Calculated properties

ωB97M-V//ωB97X-D3(BJ) run on gas-phase dissociation GeCl3(NHMe)⁻ → GeCl2(NHMe)⁻ + Cl (remark: not checked against measurements) finished: D(0 K) = 2.17 eV
ωB97M-V//ωB97X-D3(BJ) run on gas-phase fragmentation [Ru(CO)3]⁺ → [Ru(CO)2]⁺ + CO (remark: not checked against measurements; unsure, as CCSD(T) disagrees) finished: D(0 K) = 1.58 eV